FeCoPd4 (Cm) by EAM (force field) -> V/N 14 Å³/atom
Al₅Cu₄Ag (Cm), Ag(Cu) (q = 0) (next to 2 Ag, 7 Al and 3 Cu), pure-element reservoirs, 30-atom supercell by GGA-PBEsol -> E_f 0.5 eV
Sc2F3Br3 (R3), sheet, 3 layers by DFT-LDA -> calculated Eg^dir 1.657 eV
AlB₃P₂Sb₂ (Pm) by PET-OMat-S (machine-learned potential) -> V/N 17 Å³/atom
ordered Ba₀.₅Sr₁.₅ScNbO₆ (P4mm) by DFT-LDA (remark: doubtful: it includes the strain energy of another functional's geometry) -> mixing energy relative to Ba₂ScNbO₆ and Sr₂ScNbO₆ in the P4/mmm structure 0.505 meV/atom
PaBr₄ (I4₁/amd) by HSEsol -> total magnetic moment per atom 0.2 μB per atom
Sb₂Se₂Te (R3m), nanosheet, layer count 2 by PBE+D3(BJ) -> mean nearest-neighbour (NN) spacing 2.908 Å, distance between the outermost atomic planes 16.57 Å, average spacing between neighboring layers 9.608 Å
TiSi, (010) film, about 7 Å thick, with Cu for the outermost Si by GGA-PBE -> E_vac − EF 4.0 eV
beta-AlH₃, V(Al) (q = 0), 64-atom supercell by GGA-PBE -> mean outward displacement of first-shell atoms from the defect site -0.361 Å, maximum host-atom displacement 0.370 Å
In3Al2GaP3As3 (Cm) by PBE0@PBE -> calculated Eg^dir 2.445 eV
OsSbSe (P2₁/c), (010) surface plane, slab thickness = 12.6 Å by PET-OMat-S (machine-learned potential) -> surface energy γ 1.0 J/m^2
CeTh₂O₆ (Immm), V(Ce) (q = 0), pure-element reservoirs, 36-atom supercell by r²SCAN (remark: doubtful: it includes the strain energy of another functional's geometry) -> E_f 18.4 eV
orthorhombic ZnSb (Pbca), (001) surface, 8.1 Å film by r²SCAN -> mean nearest-neighbour (NN) spacing 2.596 Å, height difference between the highest and lowest nuclei in the film 6.063 Å, shortest interatomic distance 2.581 Å
ordered Zr₀.₅Ti₀.₅Si (Pmn2₁), Nᵢ (q = 0), 32-atom supercell by r²SCAN -> mean density of states in a window of roughly ±0.4 eV centred on EF 0.346 states/eV per atom
Sb₂STe₂ (C2/m) by PET-OMat-S (machine-learned potential) -> formation energy -0.1 eV atom⁻¹
IrPdGe (P4/nmm) by RPBE -> calculated energy gap 0.0 eV
ferroelectric orthorhombic HfO₂, (100) surface plane, slab thickness = 7.8 Å by GGA-PBEsol -> calculated energy gap 4.1 eV; vs experimental value: bulk HfO2 (phase not stated): band gap = 5.8 eV (approximate value)
Sc₂Ge₂S₅ (P3̄m1) by DFT-LDA -> V/N 19 Å³/atom
AuPtTi₂ (P4/mmm) by EAM (force field) -> V/N 17 Å³/atom
ordered GaSe₀.₅S₀.₅ (R3m), nanosheet, 1 monolayer by MACE-MPA-0+D3(BJ) (machine-learned potential) -> formation energy -0.6 eV atom⁻¹
La2Co3 (Cmce), (110) surface, 4.3 Å film by r²SCAN -> mean density of states in a window of roughly ±0.2 eV centred on EF 0.681 states/eV per atom, near-EF spin polarization 35.15 %, maximum local spin moment 1.772 μ_B
HfSiO4 (I41/amd) by HSE03 -> calculated energy gap 7.0 eV; vs experimental value: HfSiO4 (amorphous): band gap = 6.0 eV
ordered Ta₀.₇₅Nb₀.₂₅ (Fm3̄m), Ta(Nb) (q = 0), 32-atom host supercell, Nb-rich regime by SevenNet-0 (machine-learned potential) -> E_f 0.0 eV
ReMoS₂Se₂ (Cm), nanosheet, layer count 2 by rev-vdW-DF2 (remark: doubtful) -> E_vac − EF 4.7 eV